{"formula": "Al2 O5 Sn1", "sg": "Pnma, No. 62", "xc": "SevenNet-l3i5 (machine-learned potential)", "ΔHf [eV per atom]": -2.38}
{"formula": "Mg1 Pb1 S1 Se1", "sg": "P-6m2, No. 187", "xc": "DFT (PBEsol)", "remark": "doubtful: it includes the strain energy of another functional's geometry", "ΔHf [eV per atom]": -0.67}
{"formula": "C3 Hf1 Ta2", "sg": "P2/m, No. 10", "xc": "LAK", "remark": "doubtful: it includes the strain energy of another functional's geometry", "ΔHf [eV per atom]": -0.83}
{"formula": "Mn6ZnGaN2", "sg": "Fm-3m", "xc": "DFT-LDA", "ΔHf [eV per atom]": -0.44}
{"formula": "Ge9 Si1", "sg": "I-4m2, No. 119", "xc": "DFT (PBEsol)", "ΔHf [eV per atom]": 0.01}
{"formula": "HfZr2TiS8", "sg": "P-42m", "xc": "WC", "ΔHf [eV per atom]": -1.51}
{"formula": "H1 K1 O6 Ta2", "sg": "R3, No. 146", "xc": "vdW-DF", "remark": "doubtful: it includes the strain energy of another functional's geometry", "ΔHf [eV per atom]": -2.45}
{"formula": "Cl1 Ga1 In1 Sb1", "sg": "P3m1, No. 156", "xc": "DFT (PBE)", "remark": "doubtful: it includes the strain energy of another functional's geometry", "ΔHf [eV per atom]": -0.23}
{"formula": "Cd1 O2 Zn1", "sg": "P4/nmm, No. 129", "xc": "DFT (PBEsol)", "ΔHf [eV per atom]": -0.85}
{"formula": "Hf2 Si4 Ti1 Zr1", "sg": "Pmm2, No. 25", "xc": "LAK", "remark": "doubtful: it includes the strain energy of another functional's geometry", "ΔHf [eV per atom]": -0.38}
{"formula": "GeSn3O8", "sg": "P3", "xc": "RPBE", "ΔHf [eV per atom]": -1.12}
{"formula": "K1 Nb2 O6 Sc1", "sg": "Amm2, No. 38", "xc": "DFT (PBEsol)", "ΔHf [eV per atom]": -2.67}
{"formula": "Hf2 S7 Sn2 Te1", "sg": "Cm, No. 8", "xc": "r2SCAN meta-GGA", "ΔHf [eV per atom]": -1.01}
{"formula": "Cd1 Cu3 O4", "sg": "P3m1, No. 156", "xc": "DFT (PBE)", "ΔHf [eV per atom]": -0.49}
{"formula": "C2 Ge2 Hf1 Si3", "sg": "P3m1, No. 156", "xc": "rev-vdW-DF2", "ΔHf [eV per atom]": 0.06}
{"formula": "Cu6GaBi", "sg": "P-6m2", "xc": "LAK", "remark": "doubtful: it includes the strain energy of another functional's geometry", "ΔHf [eV per atom]": 0.15}
{"formula": "Al2 Ga2 N1 Sb3", "sg": "Pm, No. 6", "xc": "MACE-MPA-0 (machine-learned potential)", "ΔHf [eV per atom]": -0.09}
{"formula": "Cu6AlGe", "sg": "Pmm2", "xc": "PBEsol+D3", "remark": "doubtful: it includes the strain energy of another functional's geometry", "ΔHf [eV per atom]": -0.14}
{"formula": "C2 In1 V1", "sg": "P3m1, No. 156", "case": "P3m1-ordered, unlike-pair fraction 10%", "xc": "SevenNet-l3i5 (machine-learned potential)", "remark": "doubtful: a label or description may not fit the structure that was computed", "ΔHf [eV per atom]": 0.64}
{"formula": "K2 Pb2 Se5", "sg": "C2/c, No. 15", "xc": "PET-OMat-S (machine-learned potential)", "ΔHf [eV per atom]": -0.62}
{"formula": "Ag1 Cu2 Pt1", "sg": "P2, No. 3", "xc": "PW91", "remark": "doubtful: it includes the strain energy of another functional's geometry", "ΔHf [eV per atom]": 0.01}
{"formula": "C1 Cu3 S1", "sg": "Amm2, No. 38", "xc": "PET-OMat-S (machine-learned potential)", "ΔHf [eV per atom]": 0.51}
{"formula": "Au2 O4 Rb1 Tl1", "sg": "Amm2, No. 38", "xc": "MACE-MPA-0+D3(BJ) (machine-learned potential)", "remark": "doubtful: it relaxed to a cell whose proportions differ from the given one's by over 8%", "ΔHf [eV per atom]": -0.67}
{"formula": "Ge2 Pt2 Th1", "sg": "I4/mmm, No. 139", "xc": "DFT (PBEsol)", "ΔHf [eV per atom]": -0.85}